| Compound | Space group | experimental value | Functional | ΔEf [eV/atom] |
|---|---|---|---|---|
| Ag5PO4Te | P4/nmm, no. 129 | - | r²SCAN+rVV10 | -0.98 |
| Na2ZnCoO4 | Pc | - | DFT-r2SCAN | -1.48 |
| copper scandium tin selenide CuScSnSe3 | Cmcm, no. 63 | - | DFT-r2SCAN | -0.97 |
| barium lanthanum tantalum oxide Ba2LaTaO6 | I4/m, no. 87 | - | DFT-r2SCAN | -3.37 |
| Mn2Rb3As2F | I4/mmm, no. 139 | - | DFT-PBE | -0.90 |
| intermetallic Ti3In | Pmmn, no. 59 | - | DFT-r2SCAN | -0.19 |
| barium scandium oxide Ba3Sc4O9 | R-3, no. 148 | - | DFT-PBE | -3.22 |
| yttrium sesquibromide | C2/m, no. 12 | - | r²SCAN+D4 | -1.77 |
| cubic Mn7PbO12 | - | - | DFT-r2SCAN | -1.99 |
| nickel bismuth sulfide Ni3Bi2S2 | Pmma, no. 51 | - | DFT-r2SCAN | -0.28 |
| neptunium rhodium arsenide NpRh2As2 | P4/nmm, no. 129 | - | DFT-PBE | -0.58 |
| As2O3 | P212121 | As2O3 (phase not stated): formation enthalpy -657 kJ/mol (298 K) | r²SCAN+D4 | -1.27 |
| Se2Br3Cl | R3 | - | r²SCAN+D4 | -0.04 |
| ScNi2Ga | Pnma | - | DFT-PBE | -0.51 |
| cadmium beryllium sulfide CdBe3S4 | P-43m, no. 215 | - | HSEsol | -1.00 |
| Sr2CoRuO6 | C2/m | - | DFT-r2SCAN | -2.08 |
| KNaMoO4 | P1 | - | DFT-r2SCAN | -2.24 |
| chromium molybdenum oxide CrMoO4 | Cmmm, no. 65 | - | DFT-HSE06 | -2.08 |
| PaO2Cl | P-3m1, no. 164 | - | r²SCAN+rVV10 | -3.37 |
| vanadium monoxide | Amm2, no. 38 | VO (face-centred cubic, Fm-3m): formation enthalpy -431.8 kJ/mol (298 K) | DFT-r2SCAN | -2.20 |
| Sr4TeS3 | R-3m | - | r²SCAN+rVV10 | -2.35 |
| intermetallic NdPt2Zn4 | P4_2/mnm, no. 136 | - | DFT-r2SCAN | -0.72 |
| Li2RbSbS4 | I-42m, no. 121 | - | DFT-PBEsol | -0.86 |
| K2PbBi3 | R-3m | - | DFT-r2SCAN | -0.37 |